With PBEsol, we obtain for rubidium hexafluorozirconate (Fm3̄m, no. 225) (remark: doubtful) a harmonic average of the effective mass of holes over crystal directions of 7.214 m_e.
Calculations on half-Heusler BiCoHf with PBEsol yield a harmonic average of the effective mass of holes over crystal directions of 0.392 m_e, a VRH shear modulus G of 72.00 GPa, an E_Hill of 184.2 GPa, a single-crystal elastic constant C11 of 265.9 GPa and a single-crystal elastic constant C12 of 75.61 GPa.
Calculations on Br₆Cs₂InSc (R3̄, no. 148) with r2SCAN (remark: doubtful) yield a harmonic average of the effective mass of holes over crystal directions of 0.666 m_e.
With PBEsol, we obtain for PbRaSe₂ (R3̄m, no. 166) (remark: doubtful: two programs disagree under PBEsol) a harmonic average of the effective mass of holes over crystal directions of 0.512 m_e.
With PBEsol, we obtain for Mg2LiCuV2O8 (Amm2) (remark: doubtful) a harmonic average of the effective mass of holes over crystal directions of 3.111 m_e.
Calculations on Li3Ta2BiO9 (P-3m1) with PBEsol yield a harmonic average of the effective mass of holes over crystal directions of 1.669 m_e.
Calculations on GeN₄SiSr₂ (I4̄, no. 82) with PBEsol yield a harmonic average of the effective mass of holes over crystal directions of 1.292 m_e, a VRH shear modulus G of 65.96 GPa, an E_Hill of 168.6 GPa, a highest Γ-point phonon frequency of the simulation cell of 833.2 1/cm, a ΔE_mix vs. I4̄2d SrGeN₂ and I4̄2d SrSiN₂ of 4.188 meV/atom and a ν_VRH of 0.278.
With r2SCAN, we obtain for As₄Ga₃In₂P (R3m, no. 160) a harmonic average of the effective mass of holes over crystal directions of 0.108 m_e.
With PBEsol, we obtain for Sr2Ca4TeSe5 (C2/m) (remark: doubtful: it relaxed to a cell whose proportions differ from the given one's by over 8%) a harmonic average of the effective mass of holes over crystal directions of 0.408 m_e, a VRH shear modulus G of 30.72 GPa, an E_Hill of 75.79 GPa, a highest Γ-point phonon frequency of the simulation cell of 246.4 1/cm, a ΔE_mix vs. P3̄m1 SrCa₂Te₃ and P3̄m1 SrCa₂Se₃ of 10.27 meV/atom and a ν_VRH of 0.233.
With AM05, we obtain for MgHgZn2Se4 (P-4m2) a harmonic average of the effective mass of holes over crystal directions of 0.218 m_e.
Calculations on AuS₂Sb (Pm, no. 6) with rev-vdW-DF2 (remark: doubtful) yield a harmonic average of the effective mass of holes over crystal directions of 1.528 m_e.
With SCAN, we obtain for AlN₂Y (P3m1, no. 156) a harmonic average of the effective mass of holes over crystal directions of 1.803 m_e.
With LAK, we obtain for chalcopyrite GeSb₂Zn a harmonic average of the effective mass of holes over crystal directions of 0.058 m_e.
With PBEsol, we obtain for Sc2SiO5 (I41/amd) a harmonic average of the effective mass of holes over crystal directions of 1.714 m_e, a VRH shear modulus G of 91.77 GPa, an E_Hill of 234.0 GPa, a single-crystal elastic constant C11 of 348.1 GPa and a single-crystal elastic constant C12 of 120.3 GPa.
With r2SCAN+D3(BJ), we obtain for AsBa₄O₁₄Sb₃ (C2/m, no. 12) a harmonic average of the effective mass of holes over crystal directions of 1.554 m_e.
With r2SCAN, we obtain for Bi2ScAlO6 (R-3) (remark: doubtful) a harmonic average of the effective mass of holes over crystal directions of 1.579 m_e.
Calculations on AsAuCO (P2₁/m, no. 11) with rVV10 yield a harmonic average of the effective mass of holes over crystal directions of 0.375 m_e, a VRH shear modulus G of 5.33 GPa, an E_Hill of 14.17 GPa and a ν_VRH of 0.330.
Calculations on AlRhF6 (R-3) with PBEsol (remark: doubtful) yield a harmonic average of the effective mass of holes over crystal directions of 6.194 m_e.
Calculations on In₄S₄SeTe (Imm2, no. 44) with LDA (remark: doubtful) yield a harmonic average of the effective mass of holes over crystal directions of 2.754 m_e.
Calculations on AsBa₂Cl₂SbSr₂ (P2/m, no. 10) with PBEsol (remark: doubtful) yield a harmonic average of the effective mass of holes over crystal directions of 0.517 m_e.
Calculations on LuIn4GaN6 (C2/m) with r2SCAN yield a harmonic average of the effective mass of holes over crystal directions of 0.402 m_e.
With r2SCAN, we obtain for BeCuF4 (P21/c) (remark: doubtful) a harmonic average of the effective mass of holes over crystal directions of 4.827 m_e.
Calculations on As₂Au₂Cs₃Rb (Pm, no. 6) with r2SCAN yield a harmonic average of the effective mass of holes over crystal directions of 1.164 m_e.
With TASK, we obtain for LiBrF4 (I-4) a harmonic average of the effective mass of holes over crystal directions of 5.707 m_e.
With r2SCAN+SOC, we obtain for Ag₂SSe₂TeY₂ (Cm, no. 8) a harmonic average of the effective mass of holes over crystal directions of 0.420 m_e and a ΔE_mix vs. Cmm2 YAgSSe and Cmm2 YAgTeSe of 7.163 meV/atom.
Calculations on MgHg2Zn2Se5 (I-4m2) with mBEEF yield a harmonic average of the effective mass of holes over crystal directions of 0.241 m_e.
With r2SCAN, we obtain for AsIn₈P₇ (F4̄3m, no. 216) a harmonic average of the effective mass of holes over crystal directions of 0.148 m_e.
Calculations on CsIO₆Pb (P312, no. 149) with r2SCAN (remark: doubtful) yield a harmonic average of the effective mass of holes over crystal directions of 4.433 m_e.
Calculations on CuInO₃SSr₂ (P4/nmm, no. 129) with AM05 yield a harmonic average of the effective mass of holes over crystal directions of 0.910 m_e.
With r2SCAN+D3(BJ), we obtain for Mg₂NbO₆Y (R3, no. 146) (remark: doubtful) a harmonic average of the effective mass of holes over crystal directions of 3.925 m_e.
With LDA, we obtain for Ga2TeSe (R3m) a harmonic average of the effective mass of holes over crystal directions of 0.346 m_e.
With LDA, we obtain for AsCs₄Na₂P (P6̄m2, no. 187) a harmonic average of the effective mass of holes over crystal directions of 2.198 m_e.